We ran PET-OMat-S (machine-learned potential) on TiSiC2 (P63mc) and found that its K_0 is 173 GPa. We ran r2SCAN meta-GGA on MnCu2In (Fm-3m) and found that its K_0 is 112 GPa. When cubic strontium stannate (at 12 GPa) is calculated with SevenNet-l3i5 (machine-learned potential), the K_0 is 198 GPa. We ran PET-OMat-S (machine-learned potential) on half-Heusler VFeSb and found that its K_0 is 150 GPa. We ran PET-MAD-S 1.6 (machine-learned potential) on AuCu3-type ThSn3 and found that its K_0 is 78 GPa. When SrPbZr2O6 (Pmm2) is calculated with MACE-MPA-0 (machine-learned potential), the K_0 is 127 GPa. We ran SevenNet-l3i5 (machine-learned potential) on WCo3Si4 (R3) and found that its K_0 is 202 GPa. When carbon (Fd-3m) is calculated with r2SCAN+rVV10, the K_0 is 457 GPa. Experimentally, it has a bulk modulus of 420 GPa (diamond, single crystal). When HfC (P63/mmc) (started as NiAs type) is calculated with DFT (PBEsol), the K_0 is 228 GPa. In experiments on HfC (B1 NaCl, Fm-3m), the bulk modulus is 242 GPa (298 K). When tin (Fd-3m) (at 8 GPa) is calculated with DFT (PBEsol), the K_0 is 79 GPa. When Sn (Fd-3m) at ambient pressure is measured, the bulk modulus is 42.5 GPa (semiconducting form). We ran SevenNet-0 (machine-learned potential) on AlIn3O6 (R3) and found that its K_0 is 160 GPa. When Ta4TiN5 (P-6m2) is calculated with PET-OMat-S (machine-learned potential), the K_0 is 320 GPa. We ran DFT (PBE) on CsCl-type ScAg and found that its K_0 is 81 GPa. We ran DFT (PBE) on Ba2PbHfO6 (P4/mmm) and found that its K_0 is 129 GPa. We ran SevenNet-0 (machine-learned potential) on yttrium orthoferrite (Pm-3m) and found that its K_0 is 171 GPa. We ran DFT (PBEsol) on WMo3N4 (P-3m1) and found that its K_0 is 390 GPa.